According to a mean-field microkinetic model on r2SCAN+rVV10//rev-vdW-DF2 (worse than guessing on published processes), RuAl-on-RuAl(110) ALD (thermal, Al/Ru-terminated starting surface, Ru<sub>3</sub>(CO)<sub>12</sub> → Al(CH<sub>3</sub>CH(CH<sub>2</sub>)CH<sub>3</sub>)3) (doses: 10 Pa for 2 s then 100 Pa for 10 s, with 5 s purges) (remark: this model missed its lab check; growth from the precursor alone may be false; the model has no sink for the precursor's carbon, so any that stays limits growth; the slab's lower magnetic state isn't used; no growth of RuAl, with solid C favoured; that may be false, as this functional puts deposition too far uphill) has a net Al growth per cycle at 100 °C of 0.00 atoms/nm² and a net Ru growth per cycle at 100 °C of 0.00 atoms/nm². At the level of a mean-field microkinetic model on optB88-vdW//rev-vdW-DF2 (worse than guessing on published processes), thermal ALD of Ni2Al3 on Al-terminated Ni2Al3(10-11) from Ni(EtCp)2, then Al(CH3)3, then H2 (doses: 10 Pa for 2 s then 100 Pa for 10 s then 100 Pa for 10 s, with 5 s purges) (remark: this model missed its lab check; the model has no sink for the precursor's carbon, so any that stays limits growth; the cycles deposit an excess of the co-reactant's metal, with solid C favoured; the co-reactant alone keeps depositing its own metal) shows a net Al growth per cycle at 400 °C of 2.7 atoms/nm² and a net Ni growth per cycle at 400 °C of 0.00 atoms/nm². According to a mean-field microkinetic model on r2SCAN+rVV10//rev-vdW-DF2 (worse than guessing on published processes), thermal ALD of CuAl2 on Al/Cu-terminated θ-CuAl2(101) from Cu(dmap)2, then Al(CH3)2Cl, then H2 (doses: 10 Pa for 2 s then 100 Pa for 10 s then 100 Pa for 10 s, with 5 s purges, dmap: 1-dimethylamino-2-propoxide) (remark: this model missed its lab check; the precursor already loosens a ligand as it lands; the model has no sink for the precursor's carbon, so any that stays limits growth; saturation is unsure, as dense layers rebuild the surface; no growth of CuAl2, with solid C favoured; that may be false, as this functional puts deposition too far uphill) has a net Al growth per cycle at 100 °C of 0.00 atoms/nm² and a net Cu growth per cycle at 100 °C of 0.13 atoms/nm².